Computed values

1. Ta impurity at the hcp Ru (10-11)[1-210] symmetric tilt GB, on Ru sites, solute coverage 1.52 atoms/nm²: DFT (r2SCAN) shortest Ta-Ru contact 2.64 Å, Bader charge qB of the Ta impurity 1.41 e, dilation normal to the GB plane relative to the clean GB 0.03 Å
2. Ta substituting for Al at the Σ3 (112)[1-10] symmetric tilt grain boundary in CsCl-type RuAl, 2.29 solute atoms per nm²: DFT (r2SCAN) shortest Ta-Ru contact 2.59 Å, shortest Ta-Al contact 3.01 Å, Bader charge qB of the Ta impurity 1.37 e, dilation normal to the GB plane relative to the clean GB 0.07 Å